Q: What does HSE06 on r²SCAN+rVV10 geometries give for a freestanding (010)-oriented HfO2 thin film 2 cation layers thick, cut from the ferroelectric orthorhombic Pca2_1 phase (polar axis c, with 2 H2O taken up on each face per 26 Å² cell) (remark: not checked against measurements; sensitive to the arrangement of H; the k-mesh can miss a band edge)?
A: The E_vac − E_CBM(bulk) averaged over both faces is 1.63 eV.

Task: estimate the r²SCAN+rVV10 result for a free-standing (-111) film of 6 cation layers cut from monoclinic (P21/c) Hf0.5Zr0.5O2 (Hf and Zr in alternate planes, 2×1 cell, bare) (remark: not checked against measurements; the k-mesh can miss a band edge).
Answer: E_vac − E_CBM(bulk) averaged over both faces 2.95 eV